DFT results

Crystal & System & Method & Remark & Transition level above valence band of monolayer MoS2 (+2/+1) [eV] & Transition level above valence band of monolayer MoS2 (+2/0) [eV] \\
\hline
O vacancy near the interface of amorphous HfO$_{2}$ on monolayer MoS$_{2}$ & 4-coordinated site (all Hf) in amorphous HfO$_{2}$, 5.2 Å away from interface 1 & TASK & one site in one model; one charge is only metastable; a nearby site is lower; a lower state of another sort isn't counted; not converged with the cell's size; a lower structure may be missing; the same calculation in HSE06 missed its lab check & 3.31 & 2.97 \\